Simulation summary

* Ge₅Si (P3̄m1), -3% biaxial strain in the (0001) plane, other dimensions held: r2SCANh calculated direct band gap 1.112 eV
* α-tin (Fd3̄m), at 3 GPa: WC (remark: doubtful) N(E) within ~0.2 eV of EF 0.065 states/eV per atom